Simulation summary

CuGaAl (space group P4/nmm), (100) slab, thickness t = 22.4 Å | HSE06 (remark: doubtful: it includes the strain energy of another functional's geometry) | surface energy σ 1.2 J/m^2
Zr2PdGe2 (space group P4/mbm), (100) surface, 6.6 Å film | PBEsol | surface energy σ 2.0 J/m^2